Calculated properties

## La5SnTe4 in I4/m, (1 0 0) surface plane, film thickness 10.2 Å
HSE06 results
remark: doubtful
D(E) averaged from about 0.2 eV below to about 0.2 eV above E_F: 0.395 states/eV per atom

## ordered CoIn0.2Al0.8 in P4/mmm, (1 0 1) surface plane, film thickness 11.1 Å
PBEsol results
D(E) averaged from about 0.2 eV below to about 0.2 eV above E_F: 0.660 states/eV per atom
spin polarization near the Fermi level: -20.86 %
largest local magnetic moment (spin contribution): 1.475 μ_B

## Fe5Pt4Pd in P2/m, (1 1 0) surface plane, film thickness 6.9 Å
HSE12s results
D(E) averaged from about 0.2 eV below to about 0.2 eV above E_F: 0.260 states/eV per atom
spin polarization near the Fermi level: 0.00 %
largest local magnetic moment (spin contribution): 3.638 μ_B

## Sc4FeGa in C2/c, (0 1 0) surface plane, film thickness 11.5 Å
PBEsol results
D(E) averaged from about 0.2 eV below to about 0.2 eV above E_F: 1.027 states/eV per atom

## Ta4GaGeC2 in P-6m2, (11-20) surface plane, film thickness 4.7 Å
r2SCAN+SOC results
remark: doubtful
D(E) averaged from about 0.2 eV below to about 0.2 eV above E_F: 0.335 states/eV per atom

## TiWCu in P4/nmm, (100) surface, 6.3 Å film
r2SCAN results
D(E) averaged from about 0.2 eV below to about 0.2 eV above E_F: 0.914 states/eV per atom

## Pt5P2 in C2/c, (0 0 1) surface plane, film thickness 7.3 Å
r2SCAN+SOC results
D(E) averaged from about 0.2 eV below to about 0.2 eV above E_F: 0.518 states/eV per atom

## dihafnium silicide in P-62m, (10-10) surface plane, film thickness 12.5 Å
PBEsol results
D(E) averaged from about 0.2 eV below to about 0.2 eV above E_F: 0.755 states/eV per atom

## MgRuIrGe in F-43m, (110) surface, 6.4 Å film
MS1 results
D(E) averaged from about 0.2 eV below to about 0.2 eV above E_F: 0.691 states/eV per atom

## cobalt diselenide, thin (001)-oriented layer, thickness ~10 Å, S replacing the outermost Se atoms
LDA results
D(E) averaged from about 0.2 eV below to about 0.2 eV above E_F: 0.763 states/eV per atom
spin polarization near the Fermi level: -13.94 %
largest local magnetic moment (spin contribution): 0.530 μ_B

## Sc5Ni4Zn in P4/mmm, (1 1 0) surface plane, film thickness 4.5 Å
r2SCAN results
D(E) averaged from about 0.2 eV below to about 0.2 eV above E_F: 0.815 states/eV per atom

## CaPdBi in F-43m, (110) surface, 11.8 Å film
optB88-vdW results
D(E) averaged from about 0.2 eV below to about 0.2 eV above E_F: 0.692 states/eV per atom